RPBE on rescaled r2SCAN geometries predicts that S bound to a monovacancy in Rh (space group Fm-3m) (equilibrated vacancies, P_H2S = P_H2 = 1 bar, provided no compound phase forms) (remark: not checked against measurements) has a log₁₀ ceq (dissolved S atoms per host atom, T = 100 °C) of -20.1, a log₁₀ ceq (dissolved S atoms per host atom, T = 400 °C) of -11.6 and a log₁₀ ceq (dissolved S atoms per host atom, T = 800 °C) of -7.6.